TaWMoRu (F-43m) by PET-OMAD-S (machine-learned potential) → modulus of rigidity (Hill average) 101.0 GPa, aggregate Young's modulus Y (VRH) 269.1 GPa, single-crystal elastic constant C11 387.3 GPa, single-crystal elastic constant C12 208.1 GPa, single-crystal elastic constant C44 109.3 GPa, ν (Hill average) 0.333
ZnCdGa<sub>4</sub>O<sub>8</sub> (F-43m) by PET-OMat-S (machine-learned potential) → modulus of rigidity (Hill average) 61.46 GPa, aggregate Young's modulus Y (VRH) 163.0 GPa, maximum phonon frequency at Γ (simulation cell) 710.7 1/cm, formation energy referenced to the Fd-3m phases of ZnGa<sub>2</sub>O<sub>4</sub> and CdGa<sub>2</sub>O<sub>4</sub> 13.49 meV per atom, ν (Hill average) 0.327, speed of sound (longitudinal, polycrystalline) 6.271 km s⁻¹